First-principles data

| formula | symmetry | case | method | remark | result |
|---|---|---|---|---|---|
| the gas-phase ion-pair formation e⁻ + Ir(hfac)(C2H4)2 → Ir(hfac)(C2H4)⁻ + C2H4⁺ + e⁻ | - | hfac: hexafluoroacetylacetonato | r2SCAN-D4//ωB97X-D3(BJ) | not checked against measurements | 0 K thermochemical threshold energy 10.45 eV |
| ZnGaInO₄ | P2/m | (Al_Zn–Oᵢ) defect complex, Ga and Zn ordered in rows, charge +1, C1 symmetry, local vibrational mode: the highest of 4, mainly a stretch of O-O | HSE06 at r2SCAN's lattice | its lab check passed, but had no case like this | harm. freq. 1074 cm⁻¹ |
| the reaction CHC* → C2* + H* on Ru/Si-terminated CsCl-type RuSi(110) | - | - | harmonic transition-state theory on RPBE//rev-vdW-DF2 | the surface itself rearranges | log₁₀ of the forward rate constant k_f (s⁻¹) at 200 °C -3.0; log₁₀ of the forward rate constant k_f (s⁻¹) at 300 °C -0.2; log₁₀ of the forward rate constant k_f (s⁻¹) at 400 °C 1.7; common logarithm of the rate constant of the back reaction in s⁻¹ per site, at 300 °C and unit coverages 6.2 |
| ordered Hf₀.₅Zr₀.₅O₂ | Pc | C_O center, polar orthorhombic polymorph, (001) planes occupied alternately by hafnium and zirconium, defect of net charge +2 at the oxygen position 2.12 to 2.24 Å from 2 Hf and 2.15 to 2.26 Å from 2 Zr | DFT (r2SCAN) | - | net atomic charge from Bader analysis for one O atom 2.8 Å from the center of the defect -1.34 e; net atomic charge from Bader analysis for one Hf atom 3.0 Å from the center of the defect 2.62 e; net atomic charge from Bader analysis for one O atom 3.0 Å from the center of the defect -1.34 e; net atomic charge from Bader analysis for one O atom 3.1 Å from the center of the defect -1.31 e; net atomic charge from Bader analysis for one O atom 3.5 Å from the center of the defect -1.33 e; net atomic charge from Bader analysis for one Zr atom 3.5 Å from the center of the defect 2.66 e |